{"compound": "Pt₅Se₂S₂", "space_group": "Pc", "method": "r2SCAN+SOC", "remark": "doubtful: it includes the strain energy of another functional's geometry", "formation energy [eV per atom]": -0.4}
{"compound": "TiMoN₂(101̄0)", "space_group": "P3̄m1", "system": "7.4 Å thick", "method": "DFT (r2SCAN)", "work function [eV]": 4.3}
{"compound": "Hf₃Ta₃NbC₇", "space_group": "P1", "system": "neutral V_Hf (site 3 of 3), 28-atom supercell", "method": "DFT (LDA)", "density of states within about 0.4 eV of the Fermi level [states/eV per atom]": 0.244}
{"compound": "Ba₂Ga₃Al₄Ge", "space_group": "P4̄m2", "method": "DFT (r2SCAN)", "remark": "doubtful", "density of states within about 0.4 eV of the Fermi level [states/eV per atom]": 0.201}
{"compound": "BaAg₂InSn", "space_group": "Imm2", "method": "DFT (PBEsol)", "remark": "without LO-TO splitting", "highest zone-center phonon frequency [cm⁻¹]": 159}
{"compound": "NbW2S3Te3", "space_group": "Cm", "system": "Se substituting for S (site 2 of 3), 1 in 9", "method": "r2SCAN+rVV10+SOC", "remark": "doubtful: it includes the strain energy of another functional's geometry", "substitution energy [eV]": 0.5}
{"compound": "Zr₄TiIn₃(100)", "space_group": "I4/mmm", "system": "10.8 Å thick", "method": "vdW-DF3-opt2", "density of states within about 0.2 eV of the Fermi level [states/eV per atom]": 1.074}
{"compound": "CaMgAu₂(101̄0)", "space_group": "R3̄m", "system": "9.4 Å thick", "method": "MGGAC", "work function [eV]": 3.3}